First-principles data

With DD-r2SCANH with spin-orbit coupling, we obtain for VBaKO4 (space group Pnma) an excess of the least direct gap over the band gap by DD-r2SCANH of 0.02 eV.
With DD-r2SCANH with spin-orbit coupling, we obtain for Cd2HgMg2Se5 (space group I-4m2) an excess of the least direct gap over the band gap by DD-r2SCANH of 0.00 eV.
Calculations on zinc blende beryllium polonide with DD-r2SCANH with spin-orbit coupling yield an excess of the least direct gap over the band gap by DD-r2SCANH of 0.34 eV.
With DD-r2SCANH, we obtain for ErRbTe2 (space group R-3m) (remark: 4f levels left out) an excess of the least direct gap over the band gap by DD-r2SCANH of 0.97 eV.
Calculations on pyrite-type MgSe2 with DD-r2SCANH with spin-orbit coupling yield an excess of the least direct gap over the band gap by DD-r2SCANH of 0.11 eV.
With DD-r2SCANH with spin-orbit coupling, we obtain for PbTeO3 (space group P21/m) an excess of the least direct gap over the band gap by DD-r2SCANH of 0.30 eV.
With DD-r2SCANH with spin-orbit coupling, we obtain for LiGa3As2Te2 (space group P-4m2) an excess of the least direct gap over the band gap by DD-r2SCANH of 0.00 eV.
With DD-r2SCANH with spin-orbit coupling, we obtain for MgAg2GeS4 (space group I-4) an excess of the least direct gap over the band gap by DD-r2SCANH of 0.00 eV.